Computed values

When Sr₂PdAuAs₂ (strontium palladium gold arsenide) (P-6m2, hexagonal) is calculated with DFT-r2SCAN, the phonon energy at 50% accumulation of the 77 K electrical resistivity is 9.7 meV. When TiMo2AlC2 (P63/mmc) is calculated with DFT-r2SCAN, the phonon energy at 50% accumulation of the 77 K electrical resistivity is 21 meV. When intermetallic NiBi₂ (C2/m, monoclinic) is calculated with DFT-r2SCAN, the phonon energy at 50% accumulation of the 77 K electrical resistivity is 7.5 meV. We ran PBEsol with spin–orbit coupling on ThHg2 (P63/mmc) and found that its phonon energy at 50% accumulation of the 77 K electrical resistivity is 8.3 meV. When Hf₄CN₃ (Pm-3m, cubic) is calculated with DFT-r2SCAN, the phonon energy at 50% accumulation of the 77 K electrical resistivity is 14 meV. We ran PBEsol with spin–orbit coupling on Sc₃As₂Te (I4/mmm, tetragonal) and found that its phonon energy at 50% accumulation of the 77 K electrical resistivity is 16 meV. When intermetallic YCu₂ (Imma, orthorhombic) is calculated with DFT-r2SCAN, the phonon energy at 50% accumulation of the 77 K electrical resistivity is 10 meV. When Ti₇TaC₈ (titanium tantalum carbide) (Fm-3m, cubic) is calculated with PBEsol with spin–orbit coupling, the phonon energy at 50% accumulation of the 77 K electrical resistivity is 20 meV. We ran PBEsol with spin–orbit coupling on Ta₂Si (tantalum silicide) (I4/mcm, tetragonal) and found that its phonon energy at 50% accumulation of the 77 K electrical resistivity is 14 meV. We ran PBEsol with spin–orbit coupling on intermetallic LaAuIn (P-62m, hexagonal) and found that its phonon energy at 50% accumulation of the 77 K electrical resistivity is 8.9 meV. We ran PBEsol with spin–orbit coupling on Zr₅GeSb₃ (P6₃/mcm, hexagonal) and found that its phonon energy at 50% accumulation of the 77 K electrical resistivity is 15 meV. We ran DFT-r2SCAN on intermetallic LaRhIn (P-62m, hexagonal) and found that its phonon energy at 50% accumulation of the 77 K electrical resistivity is 8.2 meV. When CaNiGe (P4/nmm) is calculated with DFT-r2SCAN, the phonon energy at 50% accumulation of the 77 K electrical resistivity is 10 meV. When intermetallic CaCu₄Al₈ (I4/mmm, tetragonal) is calculated with DFT-r2SCAN, the phonon energy at 50% accumulation of the 77 K electrical resistivity is 16 meV. We ran DFT-r2SCAN on intermetallic ScSn₂ (I4₁/amd, tetragonal) and found that its phonon energy at 50% accumulation of the 77 K electrical resistivity is 10 meV. When HfZr₃C₄ (hafnium zirconium carbide) (Pm-3m, cubic) is calculated with PBEsol with spin–orbit coupling, the phonon energy at 50% accumulation of the 77 K electrical resistivity is 20 meV. We ran DFT-r2SCAN on ZrSiS (P4/nmm) and found that its phonon energy at 50% accumulation of the 77 K electrical resistivity is 24 meV. When intermetallic DyPdGa (Pnma, orthorhombic) is calculated with DFT-r2SCAN, the phonon energy at 50% accumulation of the 77 K electrical resistivity is 8.9 meV. When Ti₄N₅ (titanium nitride) (I4/m, tetragonal) is calculated with DFT-r2SCAN, the phonon energy at 50% accumulation of the 77 K electrical resistivity is 12 meV. When intermetallic Zr₂Ga₃ (Fdd2, orthorhombic) is calculated with DFT-r2SCAN, the phonon energy at 50% accumulation of the 77 K electrical resistivity is 15 meV. When intermetallic BaAl₄ (I4/mmm, tetragonal) is calculated with DFT-r2SCAN, the phonon energy at 50% accumulation of the 77 K electrical resistivity is 12 meV. We ran DFT-r2SCAN on CsCl-type ScAg and found that its phonon energy at 50% accumulation of the 77 K electrical resistivity is 6.7 meV. We ran DFT-r2SCAN on CsCl-type TiBe and found that its phonon energy at 50% accumulation of the 77 K electrical resistivity is 20 meV. When intermetallic Ti₈CuAg₃ (P4/mmm, tetragonal) is calculated with DFT-r2SCAN, the phonon energy at 50% accumulation of the 77 K electrical resistivity is 12 meV. When LiCaSn (P-6m2) is calculated with PBEsol with spin–orbit coupling, the phonon energy at 50% accumulation of the 77 K electrical resistivity is 9.6 meV. When Sc₅SiSe₄ (I4/m, tetragonal) is calculated with DFT-r2SCAN, the phonon energy at 50% accumulation of the 77 K electrical resistivity is 18 meV. When BaAl₂Ge₂ (barium aluminum germanide) (I4/mmm, tetragonal) is calculated with DFT-r2SCAN, the phonon energy at 50% accumulation of the 77 K electrical resistivity is 10 meV. When intermetallic Hf₃In (Pm-3m, cubic) is calculated with DFT-r2SCAN, the phonon energy at 50% accumulation of the 77 K electrical resistivity is 12 meV. We ran DFT-r2SCAN on NdIrSi₃ (neodymium iridium silicide) (I4mm, tetragonal) and found that its phonon energy at 50% accumulation of the 77 K electrical resistivity is 14 meV. We ran DFT-r2SCAN on NbTe3 (Cmcm) and found that its phonon energy at 50% accumulation of the 77 K electrical resistivity is 10 meV. We ran DFT-r2SCAN on intermetallic Nb₄Mo₃Ru (Pmmm, orthorhombic) and found that its phonon energy at 50% accumulation of the 77 K electrical resistivity is 21 meV. We ran DFT-r2SCAN on Ti₆O (titanium oxide) (P-31m, trigonal) and found that its phonon energy at 50% accumulation of the 77 K electrical resistivity is 18 meV.